Computed values

When Nb_5 on clean Ti-terminated TiN(111) (most stable structure that is 3D or stands on the surface) is calculated with PBEsol (remark: includes a change of the slab's own moment; the slab's magnetism may be an artefact), the shortest Nb-Nb distance within the cluster is 2.42 Å, the shortest distance to a surface Ti atom is 2.66 Å, the net Bader charge on the cluster is -1.45 e, the net Hirshfeld spin moment on the cluster is 0.0 μB and the adhesion energy against the free cluster frozen in this shape (positive if bound) is 14.50 eV.
When niobium cluster containing 4 atoms, supported on aluminum(111) (most stable structure that is 3D or stands on the surface) is calculated with r2SCAN+rVV10, the shortest Nb-Nb distance within the cluster is 2.26 Å, the shortest distance to a surface Al atom is 2.54 Å, the net Hirshfeld spin moment on the cluster is 0.0 μB and the adhesion energy against the free cluster frozen in this shape (positive if bound) is 8.55 eV.